Simulation summary

When FeBi₂Se₄ [R3̄m] is calculated with MACE-MPA-0 (machine-learned potential) (remark: doubtful: it includes the strain energy of another functional's geometry), the formation energy is -0.22 eV per atom.
We ran SevenNet-0 (machine-learned potential) on BaSr3In4O10 [P1] and found that its formation energy is -2.13 eV per atom.
When BiInO₃ (bismuth indate) [R32] is calculated with PBE, the formation energy is -1.33 eV per atom.
Experiment gives NbN (phase not stated) a formation enthalpy of -59 kcal/mol (298 K). We ran MACE-MPA-0+D3(BJ) (machine-learned potential) on NbN (niobium(III) nitride) [I4₁md] and found that its formation energy is -1.11 eV per atom.
We ran PBE+D3(BJ) on rhombohedral K2Sn2O3 [R-3m] and found that its formation energy is -1.52 eV per atom.
We ran PBE+D3(BJ) on a sheet of ordered Hf₀.₇₅Zr₀.₂₅Se₂ [P2/m] (1 layer) and found that its formation energy is -1.23 eV per atom.
When Ti5Ni2PdSi8 [Pm] is calculated with WC (remark: doubtful: it includes the strain energy of another functional's geometry), the formation energy is -0.58 eV per atom.
We ran PBE on ZnCdSn4O6 [Cm] and found that its formation energy is -1.20 eV per atom.
When Co₄HfZrSi₄ [C2/m] is calculated with PBEsol, the formation energy is -0.86 eV per atom.
When Sn₃Se₂Te [Immm] is calculated with TPSS (remark: doubtful: it includes the strain energy of another functional's geometry), the formation energy is -0.43 eV per atom.
When GaAl₂ [I4/mmm] is calculated with PBE+D2 (remark: doubtful: it includes the strain energy of another functional's geometry), the formation energy is 0.03 eV per atom.
We ran LDA on ordered ZnSe₀.₈Te₀.₂ [R3m] and found that its formation energy is -0.59 eV per atom.
We ran PBE+D3(BJ) on ordered Sb₂Se₁.₂₅S₁.₇₅ [Pm] and found that its formation energy is -0.33 eV per atom.
We ran r2SCAN on ordered Si₂.₅Ge₀.₅C₂ [Cm] and found that its formation energy is -0.03 eV per atom.
When MgCd₂Se₃ [P6₃mc] is calculated with PBE, the formation energy is -0.83 eV per atom.
When a sheet of PtTe [R3̄m] (1 layer) is calculated with r2SCAN+D3(BJ), the formation energy is -0.22 eV per atom.
We ran rev-vdW-DF2 on Pt₃PdGe₂Si₂ [Pm] (remark: doubtful: it includes the strain energy of another functional's geometry) and found that its formation energy is -0.53 eV per atom.
We ran PBE+D2 on a sheet of ZrSnS₄ [C2/m] (1 layer) (remark: doubtful: it includes the strain energy of another functional's geometry) and found that its formation energy is -0.90 eV per atom.
We ran PET-OMat-S (machine-learned potential) on PbSn₄Se₅ [I4/mmm] and found that its formation energy is -0.46 eV per atom.
We ran PBEsol on Cd₆TeSSe₄ [Cm] and found that its formation energy is -0.53 eV per atom.
When AgP₂BiSe₆ [P2₁] is calculated with optB88-vdW (remark: doubtful: it includes the strain energy of another functional's geometry), the formation energy is -0.10 eV per atom.
When Zr₁₂MnNiTe₄ [P6̄2m] is calculated with PET-OMat-S (machine-learned potential), the formation energy is -0.54 eV per atom.
When MgAg₂Al [Fm3̄m] is calculated with PET-OMAD-S (machine-learned potential), the formation energy is -0.20 eV per atom.
When CoWP [Pnma] is calculated with PBE, the formation energy is -0.45 eV per atom.